rev-vdW-DF2 run on AlH₂(N(CH₃)₂)/RuAl(100) (Al-terminated) (remark: this method missed its lab check on binding energies) finished: Gibbs adsorption energy within the harmonic approximation at 200 °C and 10 Pa = -1.28 eV, Gibbs adsorption energy within the harmonic approximation at 300 °C and 10 Pa = -0.99 eV, Gibbs adsorption energy within the harmonic approximation at 400 °C and 10 Pa = -0.71 eV